First-principles data

Crystal & Space group & Case & Method & Remark & Result \\
\hline
Al1 Ru3 Sc2 & Cmmm, #65 & - & rev-vdW-DF2 & - & D(E) averaged from about 0.2 eV below to about 0.2 eV above E$_{F}$ 0.842 states/eV per atom \\
Mo2 Ru1 V3(101) surface & P4/mmm, #123 & slab thickness = 11.4 Å & r²SCAN+SOC & - & D(E) averaged from about 0.2 eV below to about 0.2 eV above E$_{F}$ 0.750 states/eV per atom \\
Al1 Ta2(101) surface & I4/mcm, #140 & slab thickness = 17.8 Å & WC & - & D(E) averaged from about 0.2 eV below to about 0.2 eV above E$_{F}$ 0.699 states/eV per atom \\
Al2 Ru3 Ti1(010) surface & Cmmm, #65 & slab thickness = 12.7 Å & DFT-r2SCAN & - & D(E) averaged from about 0.2 eV below to about 0.2 eV above E$_{F}$ 0.752 states/eV per atom \\
Ag4 Sc5 Zn1(110) surface & P4/mmm, #123 & slab thickness = 7.2 Å & HISS & - & D(E) averaged from about 0.2 eV below to about 0.2 eV above E$_{F}$ 0.702 states/eV per atom \\
Ir1 Ti1 Zn2(110) surface & F$\bar{4}$3m, #216 & slab thickness = 6.5 Å & DFT-PBEsol & doubtful: the cell's symmetry or starting geometry may have kept it from a lower structure & D(E) averaged from about 0.2 eV below to about 0.2 eV above E$_{F}$ 0.818 states/eV per atom \\
Mo1 Rh1 Ti3 & Cmcm, #63 & - & TM & - & D(E) averaged from about 0.2 eV below to about 0.2 eV above E$_{F}$ 1.005 states/eV per atom \\
1T-PtSe2 & P-3m1 & sheet, 4 layers & DFT-r2SCAN & - & D(E) averaged from about 0.2 eV below to about 0.2 eV above E$_{F}$ 0.186 states/eV per atom \\
Co2 Cu5(11$\bar{2}$0) surface & R$\bar{3}$m, #166 & slab thickness = 6.2 Å & DFT-r2SCAN & - & D(E) averaged from about 0.2 eV below to about 0.2 eV above E$_{F}$ 0.472 states/eV per atom; spin polarization ratio near the Fermi energy -35.87 %; largest atomic spin magnetic moment 2.113 μ_B \\
Co3 Cu2 & R$\bar{3}$m, #166 & - & DFT-r2SCAN & - & D(E) averaged from about 0.2 eV below to about 0.2 eV above E$_{F}$ 0.556 states/eV per atom; spin polarization ratio near the Fermi energy -51.47 %; largest atomic spin magnetic moment 1.903 μ_B \\
Fe1 Mn4 Ni4 Pt1 & - & (110) slab, ≈9-Å-thick layer with the outermost Mn substituted by Co, indices in the ordered crystal's lattice basis & DFT-HSE06 & - & D(E) averaged from about 0.2 eV below to about 0.2 eV above E$_{F}$ 0.187 states/eV per atom; spin polarization ratio near the Fermi energy -2.56 %; largest atomic spin magnetic moment 4.124 μ_B \\
Hf1 Nb1 S6 Zr1 & P312, #149 & ultrathin sheet, 1-layer slab & HSE06+D3(BJ) & - & D(E) averaged from about 0.2 eV below to about 0.2 eV above E$_{F}$ 0.395 states/eV per atom \\
Au1 Hf1 Pt2(110) surface & P4/mmm, #123 & slab thickness = 9.7 Å & r²SCAN+SOC & - & D(E) averaged from about 0.2 eV below to about 0.2 eV above E$_{F}$ 0.374 states/eV per atom \\
Pt5 Zn4 Zr1 & P4/mmm, #123 & - & DFT-PBEsol & - & D(E) averaged from about 0.2 eV below to about 0.2 eV above E$_{F}$ 0.350 states/eV per atom; G$_{H}$ 76.75 GPa; modulus of elasticity (Hill average) 204.0 GPa; elastic constant C$_{11}$ 308.8 GPa; elastic constant C$_{12}$ 122.1 GPa; elastic constant C$_{13}$ 169.0 GPa \\
NiAs-type IrSb(11$\bar{2}$0) surface & - & slab thickness = 12.0 Å & optPBE-vdW & - & D(E) averaged from about 0.2 eV below to about 0.2 eV above E$_{F}$ 0.432 states/eV per atom \\
TiAl3-type TaNi$_{3}$(100) surface & - & slab thickness = 7.2 Å & vdW-DF2 & - & D(E) averaged from about 0.2 eV below to about 0.2 eV above E$_{F}$ 0.978 states/eV per atom \\
ScHfCu & I4mm & (110) surface, 6.7 Å film & DFT-HSE06 & - & D(E) averaged from about 0.2 eV below to about 0.2 eV above E$_{F}$ 0.732 states/eV per atom \\
Al1 Sc1 Ti1 Zr1(100) surface & P4/nmm, #129 & slab thickness = 8.3 Å & DFT-PBEsol & - & D(E) averaged from about 0.2 eV below to about 0.2 eV above E$_{F}$ 1.315 states/eV per atom \\
Co4 Cu1 Ni1(11$\bar{2}$0) surface & P3m1, #156 & slab thickness = 3.7 Å & SOGGA & - & D(E) averaged from about 0.2 eV below to about 0.2 eV above E$_{F}$ 1.290 states/eV per atom; spin polarization ratio near the Fermi energy -73.91 %; largest atomic spin magnetic moment 1.920 μ_B \\
Si2 Ti2 W1(101) surface & P4/mbm, #127 & slab thickness = 10.6 Å & HISS+SOC & - & D(E) averaged from about 0.2 eV below to about 0.2 eV above E$_{F}$ 0.318 states/eV per atom \\
Ag1 Mo6(001) surface & Fmmm, #69 & slab thickness = 15.8 Å & DFT-PBEsol & - & D(E) averaged from about 0.2 eV below to about 0.2 eV above E$_{F}$ 0.736 states/eV per atom \\
Rh8 Ti1 & - & (110) slab, ~11 Å thick ({100} of the parent cubic lattice), outermost Rh replaced by Pd & DFT-HSE06 & - & D(E) averaged from about 0.2 eV below to about 0.2 eV above E$_{F}$ 0.582 states/eV per atom \\
Al3 Zr2(110) surface & P4/m, #83 & slab thickness = 14.0 Å & HSE12s & - & D(E) averaged from about 0.2 eV below to about 0.2 eV above E$_{F}$ 0.545 states/eV per atom \\
RhCu4Zn5 & P4/mmm & - & DFT-HSE06 & - & D(E) averaged from about 0.2 eV below to about 0.2 eV above E$_{F}$ 0.223 states/eV per atom \\
Ti2NbCN2 & I4mm & (110) surface, 4.3 Å film & DFT-PBEsol & - & D(E) averaged from about 0.2 eV below to about 0.2 eV above E$_{F}$ 0.413 states/eV per atom \\
Al5 Cu1(101) surface & P4/mmm, #123 & slab thickness = 8.2 Å & DFT-r2SCAN & - & D(E) averaged from about 0.2 eV below to about 0.2 eV above E$_{F}$ 0.337 states/eV per atom \\
Ga2 V1 Zr6 & - & (10$\bar{1}$0) slab, ≈13-Å-thick layer with the outermost Ga substituted by Al, indices in the ordered crystal's lattice basis & optPBE-vdW & - & D(E) averaged from about 0.2 eV below to about 0.2 eV above E$_{F}$ 1.150 states/eV per atom; spin polarization ratio near the Fermi energy 0.14 %; largest atomic spin magnetic moment 0.032 μ_B \\
Cu2 Sb2 Se5 & C2/m, #12 & ultrathin sheet, 1-layer slab & rVV10 & - & D(E) averaged from about 0.2 eV below to about 0.2 eV above E$_{F}$ 0.592 states/eV per atom \\
Ni2AgAl3 & P4/mmm & (110) surface, 10.2 Å film & mBEEF & doubtful & D(E) averaged from about 0.2 eV below to about 0.2 eV above E$_{F}$ 0.407 states/eV per atom \\
Au1 Ca1 Ga1 In1 & C2/m, #12 & - & DFT-PBEsol & - & D(E) averaged from about 0.2 eV below to about 0.2 eV above E$_{F}$ 0.315 states/eV per atom \\
Ce1 Ru1 Sn1(010) surface & C2/m, #12 & slab thickness = 9.5 Å & GAM & - & D(E) averaged from about 0.2 eV below to about 0.2 eV above E$_{F}$ 2.794 states/eV per atom \\
Ir1 Ti2 V2 & I4/mmm, #139 & - & BLYP & - & D(E) averaged from about 0.2 eV below to about 0.2 eV above E$_{F}$ 1.011 states/eV per atom \\